When a Zn atom (bonded to 4 O; 3.67 Å from the defect) at an O vacancy holding one H (charge -1; as H on metal; the missing O was bonded to 3 Ga; nearest metals Ga at 1.2 Å, Ga at 1.8 Å, Ga at 2.8 Å, Ga at 2.9 Å and Zn at 3.5 Å) in gallium zinc oxide (amorphous, 2 Ga per 1 Zn) is calculated with HSE06 on r2SCAN geometries (remark: such values missed their lab check; a learned potential made the glass; metals trap two of the electrons), the quadrupole coupling C_Q of ⁶⁷Zn is 32.4 MHz.
When the reaction Ir(C2H4)2(Cp)* → Ir(C2H4)(Cp)* + C2H4* on Ir(211) precovered with 5.5 H per nm² (1.82 nm² cell) is calculated with harmonic transition-state theory on rev-vdW-DF2 (remark: this method missed its lab check on clean surfaces' barriers; an adsorbate's ring lies on the surface, and has nearly left its metal; may be too fast, as any rise to the separated fragments isn't counted), the log10 of the forward rate constant in s⁻¹ (200 °C) is 9.0, the log10 of the forward rate constant in s⁻¹ (300 °C) is 9.7 and the log10 of the forward rate constant in s⁻¹ (400 °C) is 10.2.
When polar Pca2₁ Hf₀.₂₅Zr₀.₇₅O₂ containing Ga on 12.5% of cation sites together with compensating O-site vacancies on 3.12% of O sites (stress-free, one quasi-random Zr21Hf7Ga4O62 cell) is calculated with r2SCAN+rVV10 (remark: the polar phase is strongly distorted), the mean Bader charge of Ga is 2.00 e, the mean Bader charge of Zr is 2.68 e, the mean Bader charge of Hf is 2.72 e and the mean Bader charge of O is -1.34 e.
We ran transition-state theory with Eckart tunneling on CCSD(T)//ωB97X-D3(BJ) on TiCl₃F + HF → TiCl₂F₂ + HCl (gas-phase protonolysis) (remark: the same calculation in ωB97M-V missed its lab check on rates; its basis overbinds saddles with such heavy atoms, so the barrier is probably too low) and found that its log10 of the rate constant in cm³ molecule⁻¹ s⁻¹ (100 °C, high-pressure limit) is -18.3, its log10 of the rate constant in cm³ molecule⁻¹ s⁻¹ (200 °C, high-pressure limit) is -17.2, its log10 of the rate constant in cm³ molecule⁻¹ s⁻¹ (300 °C, high-pressure limit) is -16.5 and its log10 of the rate constant in cm³ molecule⁻¹ s⁻¹ (400 °C, high-pressure limit) is -15.9.